Computed values

PBEsol predicts that Cs2Pb2Cl3Br3 (P-4m2) (+3% biaxial strain in the (001) plane, other dimensions held) has an electron effective mass of 0.27 m_e. r²SCAN predicts that cubic CsPbBr3 (Pm-3m) (-3% uniaxial strain along [110]) (remark: doubtful: the result may have an error that comes from the set-up or the analysis) has an electron effective mass of 0.24 m_e. PBE gives Cd2InAl3O8 (Cm) (+1.5% biaxial strain in the (001) plane) an electron effective mass of 0.26 m_e. LDA predicts that Ga4Se3S (P3m1) (+2.4% shear strain between [11-20] and [0001]) has an electron effective mass of 0.14 m_e. LAK predicts that Sn4SSe2Te (Pm, #6) (remark: doubtful) has an electron effective mass of 0.25 m_e. TPSS predicts that SnPbSi2O8 (Pm, #6) (at the lattice parameters of SnGeSi2O8) has an electron effective mass of 0.39 m_e. PBE gives ordered Sc0.75Al0.25N (C2/m, #12) (under +6.75% shear between [100] and [010]) (remark: doubtful: the gap is so narrow that the bands may be inverted) an electron effective mass of 0.31 m_e. LDA predicts that CaLa2TiO6 (P21/c, #14) (uniaxial [010] strain of +1.5%) has an electron effective mass of 1.52 m_e. RPBE predicts that Sn2CN4 (Aea2, #41) has an electron effective mass of 0.60 m_e. LDA predicts that PbZn5S3Se3 (Cm, #8) has an electron effective mass of 0.20 m_e. PBEsol gives a sheet of Mo3S5Te (biaxial in-plane strain ε = +0.5%) (remark: doubtful) an electron effective mass of 0.72 m_e. PW91 gives LaSb5O12 (R-3m, #166) (remark: doubtful) an electron effective mass of 1.35 m_e. r²SCAN+D3(BJ) gives SbCl3 (R-3) (at 1 GPa) (remark: doubtful) an electron effective mass of 1.55 m_e. rVV10 predicts that PbHgS2 (P3m1, #156) has an electron effective mass of 0.18 m_e. PBEsol+U gives MgMoO4 (Cmcm, #63) (remark: doubtful) an electron effective mass of 3.11 m_e. LDA predicts that shcherbinaite (V2O5) ((100) plane strained biaxially by +3%, remaining dimensions unchanged) (remark: doubtful: it relaxed to a cell whose proportions differ from the given one's by over 8%) has an electron effective mass of 2.03 m_e.